{"formula": "InGa3TeSe3", "sg": "P3m1", "case": "neutral gallium-on-indium antisite defect, -0.75% biaxial strain in the (0001) plane of the ordered structure, 32-atom supercell", "xc": "DFT-HSE06", "calculated max. energy gap near E_F [eV]": 1.302, "calculated energy of the lowest unoccupied state relative to the highest occupied state [eV]": 1.302}
{"formula": "TiGaO3", "sg": "R3c", "xc": "DFT-PBE", "E_f [eV per atom]": -2.2}
{"formula": "Sc3AlN4", "sg": "Pm-3m", "xc": "MACE-MPA-0 (machine-learned potential)", "highest Γ-point phonon frequency of the simulation cell [1/cm]": 515.1, "ScN–AlN mixing energy (Fm-3m endmembers as reference) [meV/atom]": 120.8}
{"formula": "rock-salt HfN", "xc": "DFT-PBEsol", "density of states within about 0.2 eV of the Fermi energy [states/eV per atom]": 0.309, "average electron speed at the Fermi level [10⁵ m/s]": 10.82}